Q: What does DFT (PBEsol) give for Sr2HfTiO6 in I4/m?
A: The ω_max(Γ) of the simulation cell is 822.4 cm-1.

Q: What does rev-vdW-DF2 give for the orthorhombic molybdenum digermanide(001) surface (8.5 Å thick film)?
A: The electron work function is 4.17 eV.

Q: What does HSE06@PBE give for ordered GeS0.5Te0.5 in Cm?
A: The calculated max. energy gap near E_F is 0.632 eV and the calculated highest occupied to lowest unoccupied eigenvalue gap is 0.632 eV.

Task: estimate the DFT-LDA result for a Cr-on-Mo substitution (site 3 of 3) in Mo3ReS8 in Pmm2 (1 of 6 replaced) (remark: doubtful).
Answer: DOS near E_F (about ±0.4 eV) 0.271 states/eV per atom

Q: What does DFT (PBE) give for HfTiSi4 in Amm2?
A: The DOS near E_F (about ±0.2 eV) is 0.230 states/eV per atom.

Task: estimate the r2SCAN+D3(BJ) result for a neutral S vacancy defect (site 2 of 8) in TaWMo2S8 in P3m1 (supercell size: 36 atoms).
Answer: average outward displacement of the defect's nearest neighbors 0.174 angstrom and maximum host-atom displacement 0.362 angstrom

Task: estimate the DFT (PBE) result for TaRuNiAl in P4mm.
Answer: formation enthalpy -0.45 eV per atom

Task: estimate the DFT (PBEsol) result for the (100) surface of rutile CrO2 in P42/mnm (4.4 Å film).
Answer: DOS near E_F (about ±0.2 eV) 0.347 states/eV per atom, spin polarization near E_F 100 % and largest local spin magnetic moment μ_spin 2.032 μ_B

Task: estimate the DFT (PBEsol) result for the NaGaTe2(101) surface in I4/mcm (7.8 Å thick film).
Answer: calculated energy gap 1.12 eV

Q: What does DFT (PBE) give for the B20 cobalt monosilicide(001) surface in P213 (8.8 Å thick film)?
A: The electron work function is 4.51 eV.
In experiments on CoSi (P213), the work function is 4.87 eV (polycrystal).

Q: What does PET-OMat-S (machine-learned potential) give for ordered InP0.5Sb0.5 in P3m1?
A: The arithmetic mean of the Voigt and Reuss shear moduli is 20.21 GPa, the VRH Young's modulus is 52.61 GPa, the single-crystal elastic constant C11 is 72.83 GPa, the single-crystal elastic constant C12 is 33.72 GPa, the single-crystal elastic constant C13 is 22.98 GPa and the single-crystal elastic constant C33 is 92.78 GPa.

Task: estimate the PET-MAD-S 1.6+D3(BJ) (machine-learned potential) result for ordered Al0.5Ga0.5Sb in P-4m2.
Answer: average volume per atom 28.8 Å³ per atom

Task: estimate the HSE06 hybrid DFT result for the (11-20) surface of ScHgGaO4 in R3m (8.3 Å film).
Answer: calculated min. direct gap 2.950 eV

Q: What does DFT (PBEsol) give for a Hf-on-Ti substitution in ZrGa2-type TiAl2 (1 of 12 replaced)?
A: The ΔE_sub is 0.09 eV.

Task: estimate the DFT (PBEsol) result for PdSe (palladium(II) selenide) in P42/m.
Answer: calculated energy gap 0.00 eV
When PdSe (P42/m) is measured, the band gap is 0.2 eV (B34, polycrystal, thermal gap, n-type).

Task: estimate the r2SCAN meta-GGA result for Al substituting for Hf in HfS2 in I-42d (25% Al).
Answer: c 10.67 angstrom, average distance from the impurity site to the 4 nearest atoms 2.246 angstrom and volume change per atom -6.939 %